Simulation summary

gas-phase dissociation InMeCl⁺ → InMe + Cl⁺ | ωB97M-V//ωB97X-D3(BJ) (remark: not checked against measurements) | dissociation energy at 0 K: 8.84 eV
gas-phase fragmentation [Pb(OH)]⁺ → Pb⁺ + OH | ωB97M-V//ωB97X-D3(BJ) (remark: not checked against measurements) | dissociation energy at 0 K: 2.78 eV
gas-phase fragmentation [Ga(AsH3)]⁺ → Ga⁺ + AsH3 | ωB97M-V//ωB97X-D3(BJ) (remark: not checked against measurements) | dissociation energy at 0 K: 0.66 eV
the gas-phase dissociation InH2(NEt2)⁻ → InH2⁻ + NEt2 | ωB97M-V//ωB97X-D3(BJ) (remark: not checked against measurements) | dissociation energy at 0 K: 1.74 eV
the gas-phase dissociation ZnCl2(PH3)⁺ (in loosely held pieces) → ZnCl(PH3) + Cl⁺ | ωB97M-V//ωB97X-D3(BJ) (remark: not checked against measurements; DFT may falsely share the charge between the ion's pieces) | dissociation energy at 0 K: 7.97 eV
dissociation of gas-phase IrOF4⁺ into IrOF3⁺ and F | ωB97M-V//ωB97X-D3(BJ) (remark: not checked against measurements) | dissociation energy at 0 K: 2.38 eV
gas-phase dissociation Ru(tBu-dad)⁺ → Ru⁺ + tBu-dad, tBu-dad: 1,4-di-tert-butyl-1,4-diazabutadiene | ωB97M-V//ωB97X-D3(BJ) (remark: not checked against measurements; far from the other functionals; an atom's spin-orbit lowering may be too small) | dissociation energy at 0 K: 4.01 eV
gas-phase dissociation MoCl2(PMe3)⁻ → MoCl(PMe3)⁻ + Cl | ωB97M-V//ωB97X-D3(BJ) (remark: not checked against measurements; a ground state's spin is unsure) | dissociation energy at 0 K: 4.52 eV
NH2⁻ loss from Ga(NH2)2⁻ to form Ga(NH2) in the gas phase | ωB97M-V//ωB97X-D3(BJ) (remark: not checked against measurements) | dissociation energy at 0 K: 2.36 eV
the gas-phase dissociation SF5Br⁺ → SF4Br⁺ (as loosely held pieces) + F | ωB97M-V//ωB97X-D3(BJ) (remark: not checked against measurements) | dissociation energy at 0 K: 1.74 eV
gas-phase dissociation AlCpH⁻ (rearranged) → AlH⁻ + Cp | ωB97M-V//ωB97X-D3(BJ) (remark: not checked against measurements) | dissociation energy at 0 K: 3.17 eV
gas-phase dissociation Rh(allyl)(CO)2⁻ → Rh(CO)2 + allyl⁻ | ωB97M-V//ωB97X-D3(BJ) (remark: not checked against measurements) | dissociation energy at 0 K: 3.04 eV